DFT results

Formula, Space group, Method, Result
Mn2Ni3As, R-3m, r²SCAN, Mn 3d projected DOS at the Fermi level (states/eV per Mn atom) 0.21; Ni 3d projected DOS at the Fermi level (states/eV per Ni atom) 0.28; As 4s projected DOS at the Fermi level (states/eV per As atom) 0.023; As 4p projected DOS at the Fermi level (states/eV per As atom) 0.24
LaY3Al8, R3m, r²SCAN, La 5d projected DOS at the Fermi level (states/eV per La atom) 1.07; La 4f projected DOS at the Fermi level (states/eV per La atom) 0.089; Y 4d projected DOS at the Fermi level (states/eV per Y atom) 1.03; Al 3p projected DOS at the Fermi level (states/eV per Al atom) 0.39
Y6SnTe3Se2, C2/m, r²SCAN+rVV10, Y 4d projected DOS at the Fermi level (states/eV per Y atom) 0.68; Sn 5s projected DOS at the Fermi level (states/eV per Sn atom) 0.007; Sn 5p projected DOS at the Fermi level (states/eV per Sn atom) 0.13; Te 5s projected DOS at the Fermi level (states/eV per Te atom) 0.004; Te 5p projected DOS at the Fermi level (states/eV per Te atom) 0.082; Se 4p projected DOS at the Fermi level (states/eV per Se atom) 0.044
orthorhombic perovskite CaOsO3, -, r²SCAN, Ca 3d projected DOS at the Fermi level (states/eV per Ca atom) 0.032; Os 5d projected DOS at the Fermi level (states/eV per Os atom) 1.01; O 2p projected DOS at the Fermi level (states/eV per O atom) 0.14
Ni6Ga8Si, R-3, r²SCAN, Ni 3d projected DOS at the Fermi level (states/eV per Ni atom) 0.28; Ga 4s projected DOS at the Fermi level (states/eV per Ga atom) 0.027; Ga 4p projected DOS at the Fermi level (states/eV per Ga atom) 0.14; Si 3p projected DOS at the Fermi level (states/eV per Si atom) 0.20
Nb3PSe3, P63/m, r²SCAN, Nb 4d projected DOS at the Fermi level (states/eV per Nb atom) 0.79; P 3p projected DOS at the Fermi level (states/eV per P atom) 0.10; Se 4p projected DOS at the Fermi level (states/eV per Se atom) 0.14
LaNiRhSbP, P4/nmm, r²SCAN, P 3p projected DOS at the Fermi level (states/eV per P atom) 0.31
LaRhCuSn2, P21/m, r²SCAN, La 5d projected DOS at the Fermi level (states/eV per La atom) 0.69; La 4f projected DOS at the Fermi level (states/eV per La atom) 0.10; Rh 4d projected DOS at the Fermi level (states/eV per Rh atom) 0.49; Cu 3d projected DOS at the Fermi level (states/eV per Cu atom) 0.096; Sn 5s projected DOS at the Fermi level (states/eV per Sn atom) 0.039; Sn 5p projected DOS at the Fermi level (states/eV per Sn atom) 0.40
AgSn2Se4, Fd-3m, r²SCAN+rVV10, Ag 4d projected DOS at the Fermi level (states/eV per Ag atom) 0.070; Sn 5s projected DOS at the Fermi level (states/eV per Sn atom) 0.48; Sn 5p projected DOS at the Fermi level (states/eV per Sn atom) 0.034; Se 4p projected DOS at the Fermi level (states/eV per Se atom) 0.45
Ca2FeGe2, C2/m, r²SCAN, Ca 3d projected DOS at the Fermi level (states/eV per Ca atom) 0.095; Fe 3d projected DOS at the Fermi level (states/eV per Fe atom) 0.28; Ge 4s projected DOS at the Fermi level (states/eV per Ge atom) 0.007; Ge 4p projected DOS at the Fermi level (states/eV per Ge atom) 0.12
HoPdGa2, Cmcm, r²SCAN, Ho 5d projected DOS at the Fermi level (states/eV per Ho atom) 0.63; Pd 4d projected DOS at the Fermi level (states/eV per Pd atom) 0.17; Ga 4s projected DOS at the Fermi level (states/eV per Ga atom) 0.029; Ga 4p projected DOS at the Fermi level (states/eV per Ga atom) 0.27
Zr2NbIr, P4/mmm, r²SCAN, Zr 4d projected DOS at the Fermi level (states/eV per Zr atom) 0.78; Nb 4d projected DOS at the Fermi level (states/eV per Nb atom) 2.05; Ir 5d projected DOS at the Fermi level (states/eV per Ir atom) 0.39
AgV2Br6, P-31m, r²SCAN+U+rVV10, Ag 4d projected DOS at the Fermi level (states/eV per Ag atom) 0.054; V 3d projected DOS at the Fermi level (states/eV per V atom) 1.49; Br 4p projected DOS at the Fermi level (states/eV per Br atom) 0.11
LaAgAl3, I-4m2, r²SCAN, La 5d projected DOS at the Fermi level (states/eV per La atom) 0.56; La 4f projected DOS at the Fermi level (states/eV per La atom) 0.056; Ag 4d projected DOS at the Fermi level (states/eV per Ag atom) 0.047; Al 3p projected DOS at the Fermi level (states/eV per Al atom) 0.20
CsK4Pd3F12, Im-3, r²SCAN, Pd 4d projected DOS at the Fermi level (states/eV per Pd atom) 2.71; F 2p projected DOS at the Fermi level (states/eV per F atom) 0.18
Y2RuGe, Amm2, r²SCAN, Y 4d projected DOS at the Fermi level (states/eV per Y atom) 0.40; Ru 4d projected DOS at the Fermi level (states/eV per Ru atom) 0.45; Ge 4s projected DOS at the Fermi level (states/eV per Ge atom) 0.006; Ge 4p projected DOS at the Fermi level (states/eV per Ge atom) 0.30